Cu₄Zr₃Si₆ in I4/mmm, No. 139, r2SCAN structure
functional: DFT-HSE06
ρλ along the a axis at constant λ: 19.1 ×10⁻¹⁶ Ω m²
ρ₀λ product along c (constant mean free path approximation): 55.4 ×10⁻¹⁶ Ω m²
resistivity × mean free path (constant MFP, based on direction-averaged conductivity): 24.5 ×10⁻¹⁶ Ω m²

the reaction N(CH3)2* + N2H4* → HN(CH3)2* + NH2NH* on Mo(110)
functional: optB88-vdW//rev-vdW-DF2
remark: the same calculation in rev-vdW-DF2 missed its lab check
barrier height from the separately adsorbed reactants: 0.57 eV